compound & space group & case & method & remark & isotropic HFCC of ⁸⁹Y [MHz] & anisotropic ⁸⁹Y hyperfine parameter b (A∥ = a + 2b) [MHz] \\
\hline
cubic Y2O3 & Ia-3 & N on O's site next to a vacancy of Y, charge 0, spin 1, on the Y site with 6 O at a mean 2.28 Å, about C1 symmetry, nucleus: Y with 6 O at 2.18 to 2.63 Å, 3.42 Å from the atom with the most spin, mean of 2 alike & PBEsol on HSE06 geometries & the isotropic part lacks core polarization & -4.13 & -0.63 \\